Computed values

r²SCAN run on wurtzite GaN with 16.7% Nd on the cation sublattice, zero pressure, one Ga40Nd8N48 SQS (remark: not checked against measurements) finished: electromechanical coupling coefficient k_t² = 2.6 %
DFT-LDA run on Mg and Zr co-doped wurtzite GaN (4.17% and 4.17% of cation sites, respectively), zero pressure, one Ga44Mg2Zr2N48 SQS (remark: not checked against measurements) finished: electromechanical coupling coefficient k_t² = 2.7 %
DFT-LDA run on wurtzite GaN in which Mg replaces 8.33% of the cations and O replaces 8.33% of the anions, zero pressure, one Ga44Mg4N44O4 SQS (remark: not checked against measurements) finished: electromechanical coupling coefficient k_t² = 2.3 %
DFT-LDA run on wurtzite Al0.75Sc0.25N with 2.08% Lu on the cation sublattice, zero pressure, one Al35Sc12LuN48 SQS (remark: the same calculation in r2SCAN+rVV10 missed its lab check) finished: electromechanical coupling coefficient k_t² = 19.4 %
r2SCAN+rVV10 run on wurtzite AlN with 6.25% B on the cation sublattice, zero pressure, one Al45B3N48 SQS (remark: this method missed its lab check) finished: electromechanical coupling coefficient k_t² = 5.8 %
GGA-PBEsol run on wurtzite Ga0.75Sc0.25N with 33.3% Al on the cation sublattice, zero pressure, one Ga20Al16Sc12N48 SQS (remark: not checked against measurements) finished: electromechanical coupling coefficient k_t² = 10.8 %
GGA-PBEsol run on wurtzite AlN with Y on 33.3% of the cation sites, (0001) film at -2% biaxial strain, one quasi-random Al32Y16N48 cell (remark: the same calculation in r2SCAN+rVV10 missed its lab check) finished: electromechanical coupling coefficient k_t² = 9.5 %
DFT-LDA run on Ca and Si co-doped wurtzite AlN (16.7% and 16.7% of cation sites, respectively), (0001) layer biaxially strained by -1%, one Al32Ca8Si8N48 quasirandom cell, no configurational averaging (remark: the same calculation in r2SCAN+rVV10 missed its lab check; functionals disagree widely) finished: electromechanical coupling coefficient k_t² = 4.1 %
GGA-PBEsol run on wurtzite Al0.75Sc0.25N with 8.33% Ga on the cation sublattice, (0001) layer biaxially strained by -3%, one Al32Sc12Ga4N48 quasirandom cell, no configurational averaging (remark: the same calculation in r2SCAN+rVV10 missed its lab check) finished: electromechanical coupling coefficient k_t² = 5.3 %
DFT-LDA run on wurtzite GaN with 16.7% La on the cation sublattice, (0001) layer biaxially strained by +3%, one Ga40La8N48 quasirandom cell, no configurational averaging (remark: not checked against measurements) finished: electromechanical coupling coefficient k_t² = 5.1 %
GGA-PBEsol run on Mg and Ta co-doped wurtzite AlN (16.7% and 8.33% of cation sites, respectively), zero pressure, one Al36Mg8Ta4N48 SQS (remark: the same calculation in r2SCAN+rVV10 missed its lab check) finished: electromechanical coupling coefficient k_t² = 12.3 %
GGA-PBEsol run on wurtzite GaN with 33.3% Y on the cation sublattice, zero pressure, one Ga32Y16N48 SQS (remark: not checked against measurements) finished: electromechanical coupling coefficient k_t² = 11.4 %
DFT-LDA run on Zn and Si co-doped wurtzite Al0.67Sc0.33N (4.17% and 4.17% of cation sites, respectively), zero pressure, one Al28Sc16Si2Zn2N48 SQS (remark: the same calculation in r2SCAN+rVV10 missed its lab check) finished: electromechanical coupling coefficient k_t² = 25.3 %
r²SCAN run on wurtzite AlN with B on 16.7% of the cation sites, with the dopants filling adjacent basal planes in turn, stress-free, Al40B8N48 cell (remark: the same calculation in r2SCAN+rVV10 missed its lab check) finished: electromechanical coupling coefficient k_t² = 6.8 %
r²SCAN run on wurtzite AlN with 8.33% In on the cation sublattice, (0001) layer biaxially strained by +3%, one Al44In4N48 quasirandom cell, no configurational averaging (remark: the same calculation in r2SCAN+rVV10 missed its lab check) finished: electromechanical coupling coefficient k_t² = 13.2 %
r²SCAN run on Li and Hf co-doped wurtzite GaN (4.17% and 8.33% of cation sites, respectively), zero pressure, one Ga42Hf4Li2N48 SQS (remark: not checked against measurements) finished: electromechanical coupling coefficient k_t² = 2.6 %
r²SCAN run on wurtzite GaN with 8.33% Gd on the cation sublattice, (0001) layer biaxially strained by +2%, one Ga44Gd4N48 quasirandom cell, no configurational averaging (remark: not checked against measurements) finished: electromechanical coupling coefficient k_t² = 4.7 %
r²SCAN run on wurtzite GaN with Mg on 8.33% of the cation sites and Ti on 8.33% of the cation sites, (0001) film at -2% biaxial strain, one quasi-random Ga40Mg4Ti4N48 cell (remark: not checked against measurements) finished: electromechanical coupling coefficient k_t² = 0.9 %
DFT-LDA run on Ca and Ti co-doped wurtzite Al0.67Sc0.33N (2.08% and 2.08% of cation sites, respectively), zero pressure, one Al30Sc16TiCaN48 SQS (remark: the same calculation in r2SCAN+rVV10 missed its lab check) finished: electromechanical coupling coefficient k_t² = 28.7 %
GGA-PBEsol run on wurtzite AlN doped with Mg on 6.25% of cation sites and charge-compensated by vacancies on 2.08% of the N sites, zero pressure, one Al45Mg3N47 SQS (remark: the same calculation in r2SCAN+rVV10 missed its lab check) finished: electromechanical coupling coefficient k_t² = 9.5 %
r2SCAN+rVV10 run on wurtzite GaN with 8.33% La on the cation sublattice, (0001) layer biaxially strained by +1%, one Ga44La4N48 quasirandom cell, no configurational averaging (remark: not checked against measurements) finished: electromechanical coupling coefficient k_t² = 2.9 %
GGA-PBEsol run on Sr and Zr co-doped wurtzite AlN (25% and 25% of cation sites, respectively), zero pressure, one Al24Sr12Zr12N48 SQS (remark: the same calculation in r2SCAN+rVV10 missed its lab check) finished: electromechanical coupling coefficient k_t² = 17.3 %
HSE run on wurtzite Al0.67Sc0.33N with 16.7% Lu on the cation sublattice, zero pressure, one Al24Sc16Lu8N48 SQS (remark: the same calculation in r2SCAN+rVV10 missed its lab check) finished: electromechanical coupling coefficient k_t² = 31.4 %
DFT-LDA run on wurtzite GaN with 16.7% B on the cation sublattice, (0001) layer biaxially strained by +2%, one Ga40B8N48 quasirandom cell, no configurational averaging (remark: not checked against measurements) finished: electromechanical coupling coefficient k_t² = 2.6 %
GGA-PBEsol run on Zn and Ti co-doped wurtzite AlN (8.33% and 8.33% of cation sites, respectively), (0001) layer biaxially strained by -3%, one Al40Zn4Ti4N48 quasirandom cell, no configurational averaging (remark: the same calculation in r2SCAN+rVV10 missed its lab check) finished: electromechanical coupling coefficient k_t² = 3.3 %
HSE run on wurtzite Al0.75Sc0.25N doped with Zn on 18.8% of cation sites and charge-compensated by vacancies on 6.25% of the N sites, zero pressure, one Al27Sc12Zn9N45 SQS (remark: the same calculation in r2SCAN+rVV10 missed its lab check) finished: electromechanical coupling coefficient k_t² = 17.2 %
r2SCAN+rVV10 run on wurtzite GaN with Zn on 16.7% of the cation sites and Zr on 16.7% of the cation sites, (0001) film at +2% biaxial strain, one quasi-random Ga32Zn8Zr8N48 cell (remark: not checked against measurements) finished: electromechanical coupling coefficient k_t² = 12.9 %
r2SCAN+rVV10 run on w-AlN with 18.8% Hf and 6.25% compensating vacancies on the cation sublattice, zero pressure, one Al36Hf9N48 SQS (remark: this method missed its lab check) finished: electromechanical coupling coefficient k_t² = 20.9 %
r²SCAN run on wurtzite AlN with Ga on 8.33% of the cation sites and Lu on 8.33% of the cation sites, stress-free, one quasi-random Al40Ga4Lu4N48 cell (remark: the same calculation in r2SCAN+rVV10 missed its lab check) finished: electromechanical coupling coefficient k_t² = 7.0 %
GGA-PBEsol run on wurtzite AlN with Ca on 16.7% of the cation sites and Ti on 16.7% of the cation sites, (0001) film at 0% biaxial strain, one quasi-random Al32Ca8Ti8N48 cell (remark: the same calculation in r2SCAN+rVV10 missed its lab check) finished: electromechanical coupling coefficient k_t² = 8.9 %
GGA-PBEsol run on Mg and Ti co-doped wurtzite Al0.67Sc0.33N (8.33% and 8.33% of cation sites, respectively), zero pressure, one Al24Sc16Ti4Mg4N48 SQS (remark: the same calculation in r2SCAN+rVV10 missed its lab check; functionals disagree widely) finished: electromechanical coupling coefficient k_t² = 51.0 %
GGA-PBEsol run on hexagonal wurtzite AlN with 4.17% anion-site P doping, relaxed lattice, Al48P2N46 simulation cell (remark: the same calculation in r2SCAN+rVV10 missed its lab check) finished: electromechanical coupling coefficient k_t² = 7.2 %